When a Cl atom (bonded to Ga, and to Al of the surface; one of 3 alike) of intact adsorbed GaCl3 on bare α-Al2O3(0001) (coverage 0.73 per nm²) is calculated with PBEsol ΔSCF on r2SCAN+rVV10 geometries (remark: its lab check passed, but had no case like this), the BE(Cl 2p3/2) relative to E_vac of the surface prior to adsorption (single-line experimental calibration) is 205.00 eV.
We ran HSE06 ΔSCF on r2SCAN+rVV10 geometries on a Cl atom (bonded to Hf) of intact adsorbed HfCl4 on bare (001) surface of monoclinic HfO₂ (coverage 0.95 per nm²) (remark: its lab check passed, but had no case like this; the surface is metastable, as it has a lower form; partly dissociated, with a bond stretched by over 18%; a bond of the surface opens) and found that its BE(Cl 2p3/2) relative to E_vac of the surface prior to adsorption (single-line experimental calibration) is 203.76 eV.